First-principles data

We ran r2SCAN-D4/SMD//B3LYP-D4 on the aqueous cleavage of the Si-N bond of Si(OH)3-NHCH3 (a cluster model of SiCN) by H3PO4 (3 further explicit waters, etchant at 1 mol/L, associative path) (remark: this method missed its lab check; the change with temperature is unreliable; ωB97M-V's Si-N barriers are far below those from measured etch rates) and found that its log10 of the Eyring rate per bond in s⁻¹ (80 °C, 1 mol/L of etchant) is 8.8 and its log10 of the Eyring rate per bond in s⁻¹ (160 °C, 1 mol/L of etchant) is 9.7.